DFT results

A Cd_Cu center in 3R delafossite CuYO2 (Cd doping level: 25%) was studied in r2SCAN, where its net magnetic moment of the simulation cell (spin only) equals 1 Bohr magnetons and its highest spin moment of any atom equals 0.161 Bohr magnetons.
Within PBEsol, ordered Sn0.25Ge0.75 in Fmm2 is found to have a density of electronic states g(E) within roughly 0.4 eV on either side of the Fermi level of 0.106 states/eV per atom.
The (100) face of Cs4PF in Pmn21 (film 8.5 angstroms in thickness) was studied in PBEsol, where its surface energy per unit area equals 0.2 J m-2.
Within PBE, N substituting for C in a sheet of YCBr (12.5% N) is found to have a thickness excluding van der Waals radii of 6.680 angstrom, a mean dopant–nearest-neighbour distance of 1.353 angstrom and a relative change in area per atom of -0.146 %.
aluminium chloride (AlCl3) in C2/m was studied in vdW-DF-cx, where its direction-averaged hole mass mh (harmonic mean) equals 1.532 mₑ.
The (010) face of ordered AlP0.25As0.75 in Cm (film 6.0 angstroms in thickness) was studied in PBE0@PBE, where its ionization energy equals 6.3 eV.
The (100) surface of monoclinic CoGe in C2/m (11.4 Å film) was studied in PBEsol, where its surface energy per unit area equals 2.0 J m-2.
A 2D sheet of ordered Mg0.5Zn0.5Cl2 in P2/m (2 ML) was studied in PBE+D3, where its theoretical bandgap energy equals 4.5 eV.
WTiSi2 in Imm2 was studied in PBEsol, where its theoretical bandgap energy equals 0.0 eV.
Within PBE, Si3C2Sn in P3m1 is found to have a density of electronic states g(E) within roughly 0.2 eV on either side of the Fermi level of 0.081 states/eV per atom, an isotropic shear modulus μ (Hill approximation) of 63.04 GPa, an isotropic Young's modulus in the Voigt–Reuss–Hill (VRH) scheme of 157.1 GPa, an elastic constant C11 of 184.8 GPa, an elastic constant C12 of 37.18 GPa and an elastic constant C13 of 56.63 GPa.
Within HSE03, the (001) face of LiSbS2 in C2/c (film 10.9 angstroms in thickness) (remark: doubtful: the k-points may have missed a band edge, or a crossing of bands) is found to have a conduction band minimum below the vacuum level of 4.1 eV.
The (010) surface of Pb2O3 in P21/c (11.5 Å film) was studied in LDA, where its theoretical Eg^dir equals 0.836 eV.
Within PBEsol, K2WBr2Cl4 in I4/mmm (remark: doubtful: it includes the strain energy of another functional's geometry) is found to have an E_mix (ref. K2WCl6 and K2WBr6, both Fm-3m) of 2.545 meV/atom.
Within revPBE+D3(BJ), the (10-10) surface of MgZnSe2 in R-3m (4.4 Å film) (remark: doubtful: it includes the strain energy of another functional's geometry) is found to have a surface energy per unit area of 0.8 J m-2.
Within PBEsol, the (100) surface of CdHgS2 in Pca21 (7.2 Å film) is found to have a surface energy per unit area of 0.3 J m-2.
Within PBE, the (11-20) face of CoCuSn in P63/mmc (film 6.4 angstroms in thickness) is found to have a workfunction of 4.4 eV.
Within PBEsol, the (010) face of Hg3ZnSe2Te2 in Cm (film 10.9 angstroms in thickness) is found to have a surface energy per unit area of 0.2 J m-2.
Within PET-MAD-S 1.6 (machine-learned potential), a neutral In-on-Ga antisite in InGaAl2O6 in R3 (40-atom cell, from the pure elements) is found to have a formation enthalpy of 1.0 eV.
The (11-20) face of Si2CGe in P3m1 (film 8.6 angstroms in thickness) was studied in LDA, where its conduction band minimum below the vacuum level equals 4.6 eV.
A 2D sheet of Mn2FeO6 in Cmce (2 ML) was studied in PBE+D3(BJ) (remark: not the ground state), where its cleavage energy equals 0.2 J m-2.
Within HSE06@PBE, the (001) face of magnesium acetylide (MgC2) in I4/mmm (film 5.6 angstroms in thickness) is found to have a theoretical Eg^dir of 4.760 eV.
Within MACE-MPA-0 (machine-learned potential), Si substituting for Ga (site 1 of 2) in Ga2AlAs3 in P3m1 (1 in 8) is found to have a substitution energy E_sub of 0.8 eV.
ordered Ge0.5Si0.5O2 in P2/c was studied in vdW-DF-C09, where its theoretical Eg^dir equals 2.625 eV.
A (11-20)-oriented film of magnesium selenide (MgSe) (thickness ≈ 8 Å, Te substituted for the outermost Se) was studied in HSE06, where its theoretical bandgap energy equals 3.6 eV.
The (110) face of zinc(II) oxide (ZnO) in F-43m (film 9.8 angstroms in thickness) was studied in PBEsol+D3(BJ) (remark: doubtful: it includes the strain energy of another functional's geometry), where its surface energy per unit area equals 1.3 J m-2.
Within PBE+D3(BJ), MoSeTe in P-3m1 is found to have a theoretical bandgap energy of 0.3 eV.
Within PBE, the (001) face of rock-salt yttrium antimonide (film 12.4 angstroms in thickness) is found to have a density of electronic states g(E) within roughly 0.2 eV on either side of the Fermi level of 0.121 states/eV per atom.
MgZnSiO4 in C2/m was studied in PBE, where its average volume per atom equals 11 Å³/atom.
The (11-20) face of In3AsSb2 in P3m1 (film 4.5 angstroms in thickness) was studied in PBE (remark: doubtful: it includes the strain energy of another functional's geometry), where its surface energy per unit area equals 0.3 J m-2.
ZnCd3 in Immm was studied in MACE-MPA-0 (machine-learned potential) (remark: doubtful: the cell and its end members may not have kept one structure), where its ΔH_mix from the P63/mmc end members Zn and Cd equals 33.02 meV/atom.
α-Ti in P63/mmc (under +1.6% of biaxial strain in the (0001) plane) was studied in PBEsol, where its density of electronic states g(E) within roughly 0.4 eV on either side of the Fermi level equals 1.217 states/eV per atom.
The (100) face of BaSeS3 in P21/m (film 16.3 angstroms in thickness) was studied in PBEsol, where its theoretical bandgap energy equals 1.1 eV.